DFT results

| formula | system | functional | remark | result |
|---|---|---|---|---|
| perovskite-type LaScO$_{3}$ | (001) film at 0% biaxial strain, space group Pnma | r2SCAN+rVV10 | not checked against measurements | avg. bond distance for La 2.518 Å; shortest nearest-neighbour bond length at La sites 2.380 Å; La-site ECoN 6.6; maximum displacement of lanthanum atoms from their ideal sites 0.26 Å; avg. bond distance for Sc 2.099 Å; shortest nearest-neighbour bond length at Sc sites 2.090 Å |
| perovskite-type LaErO$_{3}$ | stress-free, space group Pnma | r2SCAN+rVV10 | not checked against measurements | avg. bond distance for La 2.469 Å; shortest nearest-neighbour bond length at La sites 2.362 Å; La-site ECoN 5.5; maximum displacement of lanthanum atoms from their ideal sites 0.31 Å; avg. bond distance for Er 2.228 Å; shortest nearest-neighbour bond length at Er sites 2.213 Å |
| perovskite-type LaAlO$_{3}$ | (001) film at +2% biaxial strain, space group Imma | r2SCAN+rVV10 | not checked against measurements | avg. bond distance for La 2.659 Å; shortest nearest-neighbour bond length at La sites 2.497 Å; La-site ECoN 11.1; maximum displacement of lanthanum atoms from their ideal sites 0.00 Å; avg. bond distance for Al 1.912 Å; shortest nearest-neighbour bond length at Al sites 1.875 Å |
| layered perovskite Sr$_{2}$TiO$_{4}$ (Ruddlesden-Popper) with 1 La and 1 Na in place of Sr for every 4 formula units | lowest arrangement found, stress-free, space group Cm | r2SCAN+rVV10 | not checked against measurements | avg. bond distance for La 2.589 Å; shortest nearest-neighbour bond length at La sites 2.363 Å; La-site ECoN 8.2; maximum displacement of lanthanum atoms from their ideal sites 0.06 Å; avg. bond distance for Na 2.667 Å; shortest nearest-neighbour bond length at Na sites 2.448 Å |